Computed values

Task: estimate the GGA-PBEsol result for CTaTi (space group R3m).
Answer: DOS within ~0.4 eV of E$_{F}$ 0.661 states/eV per atom

Task: estimate the HSE result for NbMnIrAl (space group F-43m).
Answer: cell volume per atom 14.0 Å3/atom

Q: What does PET-OMAD-S (machine-learned potential) give for NiS$_{6}$Ti$_{3}$ (space group R$\bar{3}$) (uniaxially strained by -1.5% along [1$\bar{1}$00])?
A: The total energy per atom referenced to zero strain is 1.442 meV/atom and the σ (uniaxial, tension positive) is -1.933 GPa.

Task: estimate the GGA-PBEsol result for Cu3Bi (space group I4/mmm).
Answer: DOS within ~0.2 eV of E$_{F}$ 0.333 states/eV per atom and mean magnitude of the group velocity on the Fermi surface 8.894 10⁵ m/s

Q: What does GGA-PBEsol give for Ba$_{4}$Pt (space group Pm$\bar{3}$m) (ε$_{biax}$ = +1.5% in the (001) plane, all other strains zero)?
A: The DOS within ~0.2 eV of E$_{F}$ is 0.772 states/eV per atom, the total energy per atom referenced to zero strain is 3.241 meV/atom and the mean in-plane stress σ$_{∥}$ (positive = tensile) is 0.675 GPa.

Q: What does DFT-LDA give for GeHfNb$_{2}$Si$_{2}$Ti$_{3}$ (space group Amm2)?
A: The DOS within ~0.2 eV of E$_{F}$ is 0.449 states/eV per atom.

Q: What does GGA-PBEsol give for FeNi6Cu (space group P4/mmm)?
A: The modulus of rigidity (Hill average) is 102.6 GPa, the Hill-averaged Young's modulus is 266.4 GPa, the elastic stiffness constant C$_{11}$ is 300.9 GPa, the elastic stiffness constant C$_{12}$ is 180.9 GPa, the elastic stiffness constant C$_{13}$ is 179.3 GPa and the elastic stiffness constant C$_{33}$ is 301.3 GPa.

Q: What does HSE06+BSE give for Ba2La2O5 (space group P21/c)?
A: The optical reflectivity at a wavelength of 589 nm is 12.29 % and the refractive index at a wavelength of 589 nm is 2.080.

Task: estimate the mTASK result for Cu2CdSiS2Se2 (space group C2).
Answer: directional harmonic mean hole mass ⟨1/m$_{h}$*⟩⁻¹ 0.659 m_0

Task: estimate the GGA-PBEsol result for Al$_{2}$As$_{6}$BGaIn$_{2}$ (space group P1) (ordered P1 structure with 55% unlike-atom pairs).
Answer: cell volume per atom 22.7 Å3/atom

Q: What does PET-OMat-S (machine-learned potential) give for PtIr2Si2 (space group P-3m1)?
A: The bulk modulus B$_{0}$ is 207 GPa.

Q: What does PET-OMAD-S (machine-learned potential) give for Ti2Ta5 (space group I4/mmm)?
A: The bulk modulus B$_{0}$ is 149 GPa.